Calculated properties

With GW (G0W0@PBE), we obtain for SnGeSi$_{2}$O$_{8}$ [Pm] (biaxial ε$_{∥}$ = +2%, (001) plane) a calculated band gap of 4.17 eV.